Simulation summary

gaseous Mg(EtCp)(NH2), name: amido(ethylcyclopentadienyl)magnesium
functional: ωB97X-D3(BJ)
Hirshfeld charge on Mg: 0.56 e
Hirshfeld fragment charge q(EtCp): -0.19 e
Hirshfeld charge of the amido ligand: -0.36 e